Q: What does SCAN+rVV10 give for a neutral Fe-on-P antisite in YFe2GeP (I4mm) (25-atom cell)?
A: The spin polarization ratio near the Fermi energy is -25.48 %, the total spin magnetic moment of the cell is 20.96 μB and the maximum spin magnetic moment on a single atom is 2.252 μB.

Task: estimate the r2SCAN result for a gallium dopant on an iron site in cubic FeIr3 (Pm-3m) (1 in 8).
Answer: spin polarization ratio near the Fermi energy 20.19 %

Task: estimate the r2SCAN result for the (11-20) surface of Co3Zn (P-6m2) (5.0 Å film) (remark: doubtful).
Answer: spin polarization ratio near the Fermi energy -45.86 %

Q: What does PBEsol give for the (110) surface of Mn2Zn5 (C2/c) (8.6 Å film) (remark: not the ground state; doubtful)?
A: The spin polarization ratio near the Fermi energy is -41.23 %.

Q: What does r2SCAN give for the (1 1 1) face of cubic RhNi3 (Pm-3m) (8.2 Å film)?
A: The spin polarization ratio near the Fermi energy is -78.44 % and the maximum spin magnetic moment on a single atom is 0.946 μB.

Task: estimate the HSE06 result for Fe substituting for Nb in 2H-NbSe2 (P63/mmc) (1 in 8) (remark: doubtful).
Answer: spin polarization ratio near the Fermi energy -30.99 %

Q: What does vdW-DF give for a neutral nickel-on-iron antisite in cubic Sr2FeNiO6 (Fm-3m) (40-atom cell) (remark: doubtful)?
A: The spin polarization ratio near the Fermi energy is -24.34 % and the total spin magnetic moment of the cell is 13.24 μB.

Task: estimate the r2SCAN result for Nb3Co8Al (Pmmm) (remark: doubtful).
Answer: spin polarization ratio near the Fermi energy -40.94 % and maximum spin magnetic moment on a single atom 1.287 μB